First-principles data

We ran transition-state theory on r2SCAN+rVV10 on the reaction RuO4 → RuO3* + O* at a full inhibitor layer of butanethiol (bound by BuSH → C4H9S* + ½ H2; 6.1 per nm²) on clean (111) facet of Cu (1.48 nm² supercell, gas pressure 10 Pa) (remark: not checked against measurements; from a constrained structure, not a true saddle; includes a rearrangement of the surface; the inhibitors move aside, over an unknown barrier; the top may be a constrained point on the way into the layer; with estimated vibrations) and found that its decadic logarithm of the reverse reaction rate constant, k in s⁻¹, at 250 °C is -8.8 and its log10 of the reactive uptake coefficient at 250 °C is -6.3. When the reaction HfCp(NMe2)3 → C11H22HfN3* + H* (by C-H scission; HfCp(NMe2)3 = (cyclopentadienyl)tris(dimethylamido)hafnium) at a full inhibitor layer of butanal (bound by butanal → C4H7O* + ½ H2; 4.0 per nm²), less one molecule per cell, on clean (110) facet of W (1.48 nm² supercell, gas pressure 10 Pa) is calculated with transition-state theory on rev-vdW-DF2//r2SCAN+rVV10 (remark: not checked against measurements; other bonds change too; with estimated vibrations), the decadic logarithm of the reverse reaction rate constant, k in s⁻¹, at 250 °C is -1.0. We ran transition-state theory on r2SCAN+rVV10 on the reaction HfCl4 → HfCl3* + Cl* on clean (110) facet of Mo (1.12 nm² supercell, gas pressure 10 Pa) (remark: this method missed its lab check on sticking probabilities; an unconfirmed saddle; the product is barely a minimum; with estimated vibrations) and found that its decadic logarithm of the reverse reaction rate constant, k in s⁻¹, at 250 °C is 12.7. We ran transition-state theory on rev-vdW-DF2//r2SCAN+rVV10 on the reaction Ru(EtCp)2 → C14H17Ru* + H* (by C-H scission; Ru(EtCp)2 = bis(ethylcyclopentadienyl)ruthenium) at a full inhibitor layer of benzenethiol (bound by PhSH → C6H5* + S* + ½ H2; 1.9 per nm²), less one molecule per cell, on clean (0001) facet of Ru (1.57 nm² supercell, gas pressure 10 Pa) (remark: not checked against measurements; an unconfirmed saddle; no path to this product was searched; the inhibitors move aside, over an unknown barrier; with estimated vibrations) and found that its decadic logarithm of the reverse reaction rate constant, k in s⁻¹, at 250 °C is 0.5. When the reaction [C4H7O]* + MoCl5 → Cl* + [C4H7O]MoCl4* at a full inhibitor layer of butanal (bound by butanal → C4H7O* + ½ H2; 5.6 per nm²) on bare TiN(100) surface (1.78 nm² supercell, gas pressure 10 Pa) is calculated with transition-state theory on r2SCAN+rVV10 (remark: not checked against measurements; each molecule is taken to wait as the bound ion; from a constrained structure, not a true saddle; other bonds change too; the top may be a constrained point on the way into the layer; with estimated vibrations), the decadic logarithm of the reverse reaction rate constant, k in s⁻¹, at 400 °C is -6.0. When the reaction O-H* + Ru(PhEt)(Et-chd) → O-Ru(PhEt)(Et-chd·H)* (Ru(PhEt)(Et-chd) = (1-ethyl-1,4-cyclohexadiene)(ethylbenzene)ruthenium) on amorphous SiO2 with 4.1 OH per nm² (1.45 nm² cell, gas at 10 Pa) is calculated with transition-state theory on r2SCAN+rVV10 (remark: this method missed its lab check on sticking probabilities; a higher saddle may lie on the way; a lower path may exist; an approximate top, which may be no true saddle; one patch of a glass that a learned potential made; the slab has a lower form), the decadic logarithm of the reverse reaction rate constant, k in s⁻¹, at 250 °C is 7.6. When the reaction Ru(EtCp)* + H2 → RuH(EtCp)* + H* (with that H on an atom that held the fragment) on amorphous Si3N4 with 4.3 NH2 and 4.3 NH per nm², carrying the product of N-H* + Ru(EtCp)(dmpd) → N-Ru(EtCp)* + Hdmpd (1.16 nm² supercell, gas pressure 10 Pa) is calculated with transition-state theory on ωB97M-V//r2SCAN+rVV10 (remark: not checked against measurements; a higher saddle may lie on the way; an unconfirmed saddle; from a constrained structure, not a true saddle; its edge-sharing tetrahedra may be unusually reactive; one patch of a glass that a learned potential made; the precursor's own reaction is doubtful; the reference surface relaxed to a lower form; the slab has a lower form), the decadic logarithm of the reverse reaction rate constant, k in s⁻¹, at 250 °C is 4.5. When the reaction [C4H9S]* + MoCl5 → Cl* + [C4H9S]MoCl4 at a full inhibitor layer of butanethiol (bound by BuSH + OH* → C4H9S* + H2O; 3.1 per nm²) on amorphous Ta2O5 with 4.7 OH per nm² (1.27 nm² cell, gas at 10 Pa) is calculated with transition-state theory on r2SCAN+rVV10 (remark: not checked against measurements; a higher saddle may lie on the way; from a constrained structure, not a true saddle; in the adsorbed product the ligand only bridges to the surface; one patch of a glass that a learned potential made; the products lie above the transition state; the slab has a lower form; with estimated vibrations), the decadic logarithm of the reverse reaction rate constant, k in s⁻¹, at 400 °C is 12.4. When the reaction MoF6 → MoF5* + F* on clean (111) facet of Pt (1.07 nm² supercell, gas pressure 10 Pa) is calculated with transition-state theory on rev-vdW-DF2//r2SCAN+rVV10 (remark: this method missed its lab check on sticking probabilities; a higher saddle may lie on the way; its electronic state is in doubt), the decadic logarithm of the reverse reaction rate constant, k in s⁻¹, at 250 °C is 10.9. When the reaction [C6H5N]H* + Hf(NEtMe)4 → [C6H5N]Hf(NEtMe)3* + HNEtMe (Hf(NEtMe)4 = tetrakis(ethylmethylamido)hafnium) at a full inhibitor layer of aniline (bound by aniline + OH* → C6H6N* + H2O; 4.2 per nm²), less one molecule per cell, on non-crystalline HfO2 with 6.7 surface OH groups per square nanometer (1.19 nm² supercell, gas pressure 10 Pa) is calculated with transition-state theory on r2SCAN+rVV10 (remark: not checked against measurements; one patch of a glass that a learned potential made; with estimated vibrations), the decadic logarithm of the reverse reaction rate constant, k in s⁻¹, at 250 °C is 11.4, the −k_B d ln k_des/d(1/T) of the gaseous product at 250 °C is 0.17 eV, the log10(A_des / s⁻¹) for the gaseous product at 250 °C is 13.0, the common logarithm of k_des in s⁻¹ for the volatile product at 250 °C is 11.3 and the log10 of the reactive uptake coefficient at 250 °C is -9.6. When the reaction B2H6 → B2H6* (in which its B-H bond parts) on non-crystalline Al2O3 with 7.2 surface OH groups per square nanometer (1.11 nm² supercell, gas pressure 10 Pa) is calculated with transition-state theory on r2SCAN+rVV10 (remark: this method missed its lab check on sticking probabilities; one patch of a glass that a learned potential made; other bonds change too; the slab has a lower form; with estimated vibrations), the decadic logarithm of the reverse reaction rate constant, k in s⁻¹, at 250 °C is 4.5.